{"compound": "(111) antifluorite Ca₂Si surface", "method": "r2SCAN", "ionization energy [eV]": 2.9}
{"compound": "GaSiTe", "space_group": "R3̄m", "method": "ensemble Monte Carlo (on r²SCAN's valleys corrected by HSE06)", "remark": "with couplings borrowed from higher states", "fall of the electrons' velocity between the field of its maximum and twice that field [%]": 6, "maximum drift velocity of electrons [10⁷ cm/s]": 0.63, "field at which electrons reach 90% of their maximum velocity [kV/cm]": 30, "electron mobility along the field by Monte Carlo [cm²/(V s)]": 360, "mean energy of electrons at 100 kV/cm [eV]": 0.189, "mean velocity of electrons over their first 50 nm at 100 kV/cm [10⁷ cm/s]": 0.78}
{"compound": "Hf2InC MAX phase", "space_group": "P63/mmc", "system": "spin-orbit: if heavy", "method": "the Boltzmann equation for a metal (r²SCAN, scaled by Ziman's formula, with PBEsol's spin-orbit correction)", "phonon-limited resistivity at 77 K by Ziman's formula in r2SCAN, with any correction for spin-orbit coupling [μΩ cm]": 2.00}
{"compound": "α-cristobalite SiO2", "space_group": "P41212", "system": "temperature: 600", "method": "Boltzmann equation in r²SCAN", "mean width of the phonons, as a share of their frequency, at 600 K by the Boltzmann equation in r2SCAN [%]": 11.50}